Simulation summary

Q: What does DD-r2SCAN give for Zn on Al's site next to interstitial Cu in alpha-Al2O3 [R-3c] (in its lowest form at each charge) (remark: not checked against measurements)?
A: The relaxation volume in charge state 0 is 15.3 Å3, the dE_f/dε for biaxial strain in the (001) plane, tension positive, q = 0 is -377 meV/% and the ∂E_form/∂ε for [100] uniaxial loading with free lateral relaxation, tensile strain positive, charge 0 is -133 meV/%.

Task: estimate the DD-r2SCAN result for the (Si_Ga–Mg_Ga) defect complex in zinc-blende gallium phosphide [F-43m] (ground-state structure at each charge state q) (remark: not checked against measurements).
Answer: relaxation volume in charge state 0 3.4 Å3, minimum dE_f/dε over defect orientations for biaxial tensile strain in the (001) plane, charge state 0 -31 meV/%, largest (most positive or least negative) strain derivative of the formation energy among defect orientations, (001) biaxial tension, q = 0 -17 meV/%, dE_f/dε for uniaxial stress ∥ [110] (ε > 0 in tension, q = 0, min. over orientations) -18 meV/% and maximum ∂E_form/∂ε over orientations, uniaxial tension along [110] with lateral relaxation, charge state 0 -7 meV/%

Q: What does DFT (r2SCAN) give for the (Al_Zr–Al_Zr) defect complex in monoclinic zirconia [P21/c] (ground-state structure at each charge state q) (remark: not checked against measurements)?
A: The relaxation volume in charge state 0 is -9.0 Å3, the dE_f/dε for biaxial strain in the (001) plane, tension positive, q = 0 is 381 meV/% and the ∂E_form/∂ε for [100] uniaxial loading with free lateral relaxation, tensile strain positive, charge 0 is 72 meV/%.

Q: What does DFT (r2SCAN) give for the (O_C–Mg_Si) defect complex in 4H-silicon carbide (ground-state structure at each charge state q) (remark: not checked against measurements)?
A: The relaxation volume for q = +1, EF at the VBM is 4.2 Å3, the relaxation volume for q = +1, EF at the CBM is 4.6 Å3, the slope of defect formation energy vs. (001) biaxial tensile strain, charge state +1, Fermi level at VBM is -141 meV/%, the dE_f/dε for uniaxial stress ∥ [100] (ε > 0 in tension, q = +1, EF = E_VBM, min. over orientations) is -83 meV/% and the strain coefficient of the formation energy (tension positive) for uniaxial loading along [100] with free lateral relaxation, most positive over orientations, charge +1, Fermi level at EV is -3 meV/%.

Q: What does hybrid DFT (HSE06) give for the (Li_i–Cd_Ga) defect complex in wurtzite gallium nitride (ground-state structure at each charge state q) (remark: not checked against measurements)?
A: The relaxation volume for q = +1, EF at the VBM is 12.9 Å3, the relaxation volume for q = +1, EF at the CBM is 19.0 Å3, the slope of defect formation energy vs. (001) biaxial tensile strain, charge state +1, Fermi level at VBM is -231 meV/%, the dE_f/dε for uniaxial stress ∥ [100] (ε > 0 in tension, q = +1, EF = E_VBM, min. over orientations) is -97 meV/% and the strain coefficient of the formation energy (tension positive) for uniaxial loading along [100] with free lateral relaxation, most positive over orientations, charge +1, Fermi level at EV is -69 meV/%.

Task: estimate the DFT (r2SCAN) result for the (Zn_Ga–Hf_Ga) defect complex in beta-gallium oxide (ground-state structure at each charge state q) (remark: not checked against measurements).
Answer: relaxation volume in charge state 0 11.3 Å3, dE_f/dε for biaxial strain in the (001) plane, tension positive, q = 0 -170 meV/% and ∂E_form/∂ε for [100] uniaxial loading with free lateral relaxation, tensile strain positive, charge 0 -39 meV/%

Task: estimate the DFT (r2SCAN) result for a Cu_i center in tetragonal germanium dioxide (in the lowest-energy configuration along its migration path) (remark: a rival form or path lies close; not checked against measurements).
Answer: relaxation volume for q = +1, EF at the VBM 14.0 Å3 and relaxation volume for q = +1, EF at the CBM 22.2 Å3

Task: estimate the DFT (r2SCAN) result for a Fe_i center in beta-silicon nitride [P63/m] (ground-state structure at each charge state q) (remark: not checked against measurements).
Answer: relaxation volume for q = +1, EF at the VBM 1.8 Å3 and relaxation volume for q = +1, EF at the CBM 4.1 Å3

Task: estimate the hybrid DFT (HSE06) result for the (Sc_Hf–Mg_Hf) defect complex in baddeleyite-type hafnium oxide (ground-state structure at each charge state q) (remark: the pair may not be bound; not checked against measurements).
Answer: relaxation volume for q = -3, EF at the VBM 3.1 Å3, relaxation volume for q = -3, EF at the CBM 3.0 Å3, slope of defect formation energy vs. (001) biaxial tensile strain, charge state -3, Fermi level at VBM -117 meV/% and dE^f/dε under [100] uniaxial tension, charge state -3, EF = EV -131 meV/%

Task: estimate the DD-r2SCAN result for the (H_i–Ta_Hf) defect complex in HZO [Pc] (ordered alloy, ground-state structure in each charge state) (remark: not checked against measurements).
Answer: relaxation volume in charge state 0 -1.2 Å3, dE_f/dε for biaxial strain in the (001) plane, tension positive, q = 0 25 meV/% and ∂E_form/∂ε for [100] uniaxial loading with free lateral relaxation, tensile strain positive, charge 0 26 meV/%

Task: estimate the DD-r2SCAN result for the (V_P–Sn_In) defect complex in ZB indium phosphide (ground-state structure at each charge state q).
Answer: relaxation volume for q = +2, EF at the VBM 6.6 Å3, relaxation volume for q = +2, EF at the CBM 34.7 Å3, slope of defect formation energy vs. (001) biaxial tensile strain, charge state +2, Fermi level at VBM -27 meV/%, dE_f/dε for uniaxial stress ∥ [110] (ε > 0 in tension, q = +2, EF = E_VBM, min. over orientations) -14 meV/% and strain coefficient of the formation energy (tension positive) for uniaxial loading along [110] with free lateral relaxation, most positive over orientations, charge +2, Fermi level at EV -12 meV/%

Q: What does hybrid DFT (HSE06) give for the (Na_i–Au_Si) defect complex in silicon-I (ground-state structure at each charge state q)?
A: The relaxation volume for q = -1, EF at the VBM is 17.3 Å3, the relaxation volume for q = -1, EF at the CBM is 20.1 Å3, the lower bound over defect orientations of the formation energy change per unit tensile biaxial strain in the (001) plane, charge -1, Fermi level at VBM is -134 meV/%, the max. slope of formation energy vs. (001) biaxial tensile strain across orientational variants of the defect, q = -1, EF = VBM is -130 meV/%, the dE_f/dε for uniaxial stress ∥ [110] (ε > 0 in tension, q = -1, EF = E_VBM, min. over orientations) is -96 meV/% and the strain coefficient of the formation energy (tension positive) for uniaxial loading along [110] with free lateral relaxation, most positive over orientations, charge -1, Fermi level at EV is -30 meV/%.

Task: estimate the DFT (r2SCAN) result for the (S_N–Hf_Al) defect complex in wurtzite aluminum nitride (ground-state structure at each charge state q) (remark: the pair may not be bound; not checked against measurements).
Answer: relaxation volume for q = +2, EF at the VBM 20.8 Å3, relaxation volume for q = +2, EF at the CBM 34.3 Å3, slope of defect formation energy vs. (001) biaxial tensile strain, charge state +2, Fermi level at VBM -338 meV/% and dE^f/dε under [100] uniaxial tension, charge state +2, EF = EV -120 meV/%

Q: What does DFT (r2SCAN) give for the (V_Ga–Zn_Ga) defect complex in zinc-blende gallium arsenide (in the lowest-energy configuration along its migration path) (remark: the pair may not be bound; a rival form or path lies close; an unsure charge correction; this method missed its lab check)?
A: The relaxation volume for q = -4, EF at the VBM is -11.4 Å3 and the relaxation volume for q = -4, EF at the CBM is -82.4 Å3.

Task: estimate the DD-r2SCAN result for the (H_i–Mg_B) defect complex in cubic boron nitride (ground-state structure at each charge state q) (remark: not checked against measurements).
Answer: relaxation volume for q = +1, EF at the VBM 12.2 Å3, relaxation volume for q = +1, EF at the CBM 12.8 Å3, lower bound over defect orientations of the formation energy change per unit tensile biaxial strain in the (001) plane, charge +1, Fermi level at VBM -510 meV/%, max. slope of formation energy vs. (001) biaxial tensile strain across orientational variants of the defect, q = +1, EF = VBM -480 meV/%, dE_f/dε for uniaxial stress ∥ [110] (ε > 0 in tension, q = +1, EF = E_VBM, min. over orientations) -286 meV/% and strain coefficient of the formation energy (tension positive) for uniaxial loading along [110] with free lateral relaxation, most positive over orientations, charge +1, Fermi level at EV -229 meV/%

Q: What does HSEsol give for the (V_Zn–Ga_Zn) defect complex in wurtzite zinc oxide [P63mc] (ground-state structure at each charge state q) (remark: not checked against measurements)?
A: The relaxation volume in charge state 0 is 0.9 Å3, the dE_f/dε for biaxial strain in the (001) plane, tension positive, q = 0 is 0 meV/%, the dE_f/dε for uniaxial stress ∥ [100] (ε > 0 in tension, q = 0, min. over orientations) is -5 meV/% and the maximum ∂E_form/∂ε over orientations, uniaxial tension along [100] with lateral relaxation, charge state 0 is 3 meV/%.

Q: What does hybrid DFT (HSE06) give for a B_i center in cubic gallium antimonide (in the lowest-energy configuration along its migration path) (remark: a rival form or path lies close; not checked against measurements)?
A: The relaxation volume for q = +1, EF at the VBM is 12.7 Å3 and the relaxation volume for q = +1, EF at the CBM is 37.2 Å3.

Task: estimate the DFT (r2SCAN) result for Zr on Si's site next to a vacancy of Si in alpha-quartz SiO2 [P3221] (in its lowest form at each charge) (remark: not checked against measurements).
Answer: relaxation volume in charge state 0 4.8 Å3, dE_f/dε for biaxial strain in the (001) plane, tension positive, q = 0 -66 meV/%, dE_f/dε for uniaxial stress ∥ [100] (ε > 0 in tension, q = 0, min. over orientations) -52 meV/% and maximum ∂E_form/∂ε over orientations, uniaxial tension along [100] with lateral relaxation, charge state 0 -11 meV/%